First-principles data

compound & symmetry & system & method & remark & result \\
\hline
Pb$_5$S$_5$SeSn & P3m1 & Bi dopant on a Sn site, on 1 of 4 sublattice sites & DFT-r2SCAN & - & cell parameter a 4.233 Å; unit cell dimension c 20.76 Å; average of the 6 shortest interatomic distances from the doping site 2.917 Å; change in cell volume per atom 0.154 % \\
AlCo$_4$Ta & F-43m & - & vdW-DF3-opt1 & - & density of electronic states g(E) within roughly 0.4 eV on either side of the Fermi level 1.247 states/eV per atom \\
FeIr$_2$Pt(100) & I-4m2 & 3.8 Å thick film & BLYP & - & magnetization M 0.94 μB per atom \\
As$_3$HfLaZn & P2$_1$/m & neutral As on the Zn site, 24-atom simulation cell & DFT-r2SCAN & - & average nearest-neighbor outward relaxation at the defect site 0.110 Å; maximum atomic displacement in the host lattice 0.279 Å \\
FrO$_3$Sb & R-3 & N dopant on an O site, on 1 of 18 sublattice sites & DFT-PBEsol & - & calculated maximum bandgap in the neighbourhood of the Fermi energy 1.170 eV; calculated gap between the highest occupied and lowest unoccupied levels 0.781 eV \\
C$_7$GeSi$_6$Sn$_2$ & Cm & neutral Sn-site vacancy (site 2 of 2), 32-atom cell, μ$_i$ = μ$_i$(pure element) & DFT-HSE06 & doubtful: it includes the strain energy of another functional's geometry & formation energy 4.49 eV \\
Ag$_2$CuSe$_4$Sn(100) & I-42m & 14.2 Å thick film & r2SCAN+D3(BJ) & - & calculated band-gap energy 0.00 eV \\
Bi$_2$InPd$_4$Sb & Imm2 & - & DFT-r2SCAN & - & polycrystalline transverse sound velocity 1.582 km s⁻¹; Debye temperature (elastic) 191.6 K \\
Pd2SeS3 & Pc & - & DFT-r2SCAN & doubtful: the gap is so narrow that the bands may be crossed or inverted & calculated band-gap energy 0.10 eV \\
Mn2GaGe & I4mm & (110) surface, 5.7 Å film & HSE03 & - & calculated band-gap energy 0.00 eV \\
Ag$_2$Ba$_4$O & P2$_1$/m & - & DFT-PBEsol & - & atomic volume 37.0 Å^3/atom \\
ClHSZr & R3m & - & SG4 & - & calculated maximum bandgap in the neighbourhood of the Fermi energy 2.058 eV; calculated gap between the highest occupied and lowest unoccupied levels 2.058 eV \\
Ca$_6$IrSr$_2$ & Fm-3m & Zr dopant on a Ca site, on 1 of 24 sublattice sites & BLYP & doubtful: it includes the strain energy of another functional's geometry & substitutional energy 0.97 eV \\
In$_2$OTi$_6$ & Fm-3m & - & SevenNet-l3i5 (machine-learned potential) & - & atomic volume 16.1 Å^3/atom \\
CoPt$_3$(110) & P4/mmm & 5.8 Å thick film & DFT (LDA) & doubtful: it includes the strain energy of another functional's geometry & γ$_{surf}$ 2.86 J/m² \\
ZrTiPd & P4/mmm & neutral Zr vacancy, 54-atom cell, from the pure elements & DFT-PBEsol & - & formation energy 3.25 eV \\
Ti3Sn & Pm-3m & La substituting for Ti, 1 in 24 & DFT (LDA) & doubtful: it includes the strain energy of another functional's geometry & substitutional energy 1.04 eV \\
Cr$_2$MoN$_4$W(11-20) & P-6m2 & 4.2 Å thick film & DFT-PBEsol & - & average nearest-neighbor distance 1.960 Å; geometric slab thickness excluding atomic radii 2.643 Å; separation of the closest pair of atoms 1.922 Å \\
HfTe5 & Cm & sheet, 3 layers & DFT (LDA) & doubtful & valence band maximum below the vacuum level 4.90 eV \\
Se$_8$Ta$_5$ & C2/m & S dopant on a Se site (site 1 of 3), on 1 of 16 sublattice sites & HSE12s & - & density of electronic states g(E) within roughly 0.4 eV on either side of the Fermi level 0.376 states/eV per atom \\
Cu4CdHgSi2O8 & Pm & - & LDA+U & - & calculated band-gap energy 0.00 eV \\
ordered Mg$_3$In$_{0.5}$Al$_{0.5}$ & P4/mmm & Cd dopant on a Mg site (next to 4 In and 8 Mg), on 1 of 24 sublattice sites & BLYP & - & density of electronic states g(E) within roughly 0.4 eV on either side of the Fermi level 0.409 states/eV per atom \\
Cu$_4$YZn$_2$ & I4/mmm & - & DFT-r2SCAN & - & formation energy -0.24 eV atom⁻¹ \\
SbTe$_2$Ti$_2$ & R-3m & isolated sheet, layer count 2 & rVV10 & - & cleavage energy 0.52 J/m² \\